DFT results

- CaTiPt2Sn (space group I-4m2, tetragonal), using the CaTiPt2Al cell parameters: HISS DOS within ~0.2 eV of E_F 0.501 states/eV per atom
- MgSc2Ir (space group P4/mmm, tetragonal), using the MgSc2Ni cell parameters: HSE03+SOC DOS within ~0.2 eV of E_F 0.537 states/eV per atom
- La2Pd2GeAs (space group P-6m2), at 2 GPa: OFR2 DOS within ~0.2 eV of E_F 0.571 states/eV per atom
- Ga2AlBSb4 (space group R3m, rhombohedral): PBEsol DOS within ~0.2 eV of E_F 0.040 states/eV per atom, VRH shear modulus G 33.84 GPa, VRH Young's modulus 85.29 GPa, C11 104.1 GPa, C12 35.71 GPa, C13 31.49 GPa
- ordered Sr1.5Ca0.5Mg (space group P4/mmm, tetragonal), using the Ba3CaMg2 cell parameters: vdW-DF3-opt1 DOS within ~0.2 eV of E_F 1.070 states/eV per atom
- B5P3NSb (space group R3m): HSE06 DOS within ~0.2 eV of E_F 0.028 states/eV per atom
- MnCoIrSn (space group Pmmm, orthorhombic): WC DOS within ~0.2 eV of E_F 0.727 states/eV per atom, average electron speed at the Fermi level 2.211 10⁵ m/s, spin polarization ratio near the Fermi energy 9.68 %, maximum local spin moment 3.371 μB
- Ba2Zn (space group I4/mmm): PBEsol DOS within ~0.2 eV of E_F 1.023 states/eV per atom, average electron speed at the Fermi level 4.088 10⁵ m/s, orientationally averaged unscreened plasma frequency 3.668 eV, Drude ħω_p (ab-plane component) 3.963 eV, intraband plasma frequency ω_p (E ∥ c) 2.992 eV, orientationally averaged ρλ figure of merit 15.93 10⁻¹⁶ Ω m²
- CuSnS3 (space group R-3, rhombohedral), -1.5% uniaxial deformation along [0001]: r2SCAN-L DOS within ~0.2 eV of E_F 0.741 states/eV per atom
- VW2 (space group I4/mmm, tetragonal), under +1.5% shear between [001] and [110]: r2SCAN+SOC DOS within ~0.2 eV of E_F 0.452 states/eV per atom, average electron speed at the Fermi level 6.491 10⁵ m/s, strain energy 0.920 meV/atom, τ_shear 1.358 GPa
- TiCuZnGa (space group Pmmm, orthorhombic), using the TiAuZnGa cell parameters: HSE06 (remark: doubtful: the k-mesh, or the interpolation on it, may be too coarse) DOS within ~0.2 eV of E_F 0.531 states/eV per atom, average electron speed at the Fermi level 4.759 10⁵ m/s
- SrScAu2Ga2 (space group P-3m1, trigonal), using the SrYAu2Ga2 cell parameters: PBEsol+SOC DOS within ~0.2 eV of E_F 0.470 states/eV per atom
- Au3InSb2 (space group I4/mmm, tetragonal): TM DOS within ~0.2 eV of E_F 0.402 states/eV per atom
- Al4La (space group I4/mmm, tetragonal): PBEsol DOS within ~0.2 eV of E_F 0.542 states/eV per atom, orientationally averaged unscreened plasma frequency 5.768 eV, orientationally averaged ρλ figure of merit 10.25 10⁻¹⁶ Ω m², ab-plane ρ × λ 11.08 10⁻¹⁶ Ω m², ρ_0λ along c 8.911 10⁻¹⁶ Ω m²
- V2SiSb3 (space group P-4m2, tetragonal), using the Ti2SiSb3 cell parameters: AM05 DOS within ~0.2 eV of E_F 0.700 states/eV per atom
- CuAuGaBO4 (space group I-4, tetragonal): r2SCAN+D4 DOS within ~0.2 eV of E_F 0.599 states/eV per atom
- V5Cr (space group P4/mmm): PBEsol+SOC DOS within ~0.2 eV of E_F 1.516 states/eV per atom
- MgMn3Se2Te2 (space group P3m1, trigonal), at 8 GPa: LDA DOS within ~0.2 eV of E_F 0.891 states/eV per atom, spin polarization ratio near the Fermi energy 2.92 %, maximum local spin moment 2.200 μB
- ZrWS2Te2 (space group P3m1, trigonal), at 2 GPa: r2SCAN+rVV10 DOS within ~0.2 eV of E_F 0.335 states/eV per atom
- CeFeGe3 (space group I4mm, tetragonal), +2% uniaxial deformation along [001]: LDA (remark: doubtful: the average over energy may be far from the value at the Fermi level itself, and can even change the other way) DOS within ~0.2 eV of E_F 1.254 states/eV per atom
- NiSn (space group P63/mmc): HISS DOS within ~0.2 eV of E_F 0.362 states/eV per atom, average electron speed at the Fermi level 10.28 10⁵ m/s
- PtCoO2 (space group R-3m), +3% biaxial strain in the (10-10) plane, other dimensions held: PBEsol (remark: doubtful: the average over energy may be far from the value at the Fermi level itself, and can even change the other way) DOS within ~0.2 eV of E_F 0.263 states/eV per atom
- C54 TiSi2 (space group Fddd, orthorhombic), (100) in-plane biaxial strain of +0.8%: r2SCAN+rVV10 DOS within ~0.2 eV of E_F 0.349 states/eV per atom, strain energy 1.935 meV/atom, average in-plane normal stress (+ tensile, − compressive) 3.010 GPa
- GaIn3As4 (space group P2/m), at 3 GPa: r2SCAN-L DOS within ~0.2 eV of E_F 0.367 states/eV per atom
- MoAlSb (space group I4mm, tetragonal): r2SCAN+D3(BJ)+SOC DOS within ~0.2 eV of E_F 0.088 states/eV per atom
- La3SnO (space group Pm-3m, cubic), (001) in-plane biaxial strain of +0.8%: LDA DOS within ~0.2 eV of E_F 0.911 states/eV per atom, strain energy 1.609 meV/atom, average in-plane normal stress (+ tensile, − compressive) 1.193 GPa
- LiNi2P2 (space group I4/mmm, tetragonal), under biaxial strain of +4.5% in the (001) plane, other dimensions fixed: SG4 DOS within ~0.2 eV of E_F 0.534 states/eV per atom, strain energy 39.78 meV/atom, average in-plane normal stress (+ tensile, − compressive) 10.32 GPa
- Zr4In3 (space group P6/mmm, hexagonal): optB88-vdW DOS within ~0.2 eV of E_F 0.417 states/eV per atom
- Hf3MoC2Si2 (space group P3m1, trigonal): HISS DOS within ~0.2 eV of E_F 0.251 states/eV per atom
- Sc4AuCu3 (space group P4/mmm, tetragonal): r2SCAN DOS within ~0.2 eV of E_F 0.641 states/eV per atom
- Ti5Pd (space group Cmmm), +2% uniaxial strain along [100]: BEEF-vdW DOS within ~0.2 eV of E_F 1.500 states/eV per atom, strain energy 0.488 meV/atom, tension-positive uniaxial stress 0.821 GPa
- MgVGe (space group P4/nmm, tetragonal): BLYP DOS within ~0.2 eV of E_F 0.610 states/eV per atom